First-principles data

PET-OMat-S (machine-learned potential) predicts that RhRuHf$_{6}$ (I4/mmm) has a mean atomic volume of 19.6 A^3/atom.
PBEsol predicts that Pt$_{4}$FeMn$_{3}$ (P2/m) has a mean atomic volume of 14.0 A^3/atom.
LDA gives V$_{2}$SiP$_{2}$S$_{2}$ (P$\bar{6}$m2) a mean atomic volume of 15.6 A^3/atom.
vdW-DF gives SnPt$_{6}$Ta (P4/mmm) a mean atomic volume of 17.2 A^3/atom.
HSE06 predicts that WV$_{3}$Ta$_{2}$ (R$\bar{3}$m) (biaxially strained by +1% in the (11$\bar{2}$0) plane) has a mean atomic volume of 15.5 A^3/atom.
PBEsol gives Ag3Mn3VTe8 (R-3m) a mean atomic volume of 24.0 A^3/atom.
HISS gives Au$_{4}$CoRu$_{4}$ (I4/mmm) (biaxially strained by -1.2% in the (100) plane) (remark: doubtful) a mean atomic volume of 15.7 A^3/atom.
r2SCAN predicts that Ag$_{3}$Ti (I4/mmm) has a mean atomic volume of 17.0 A^3/atom.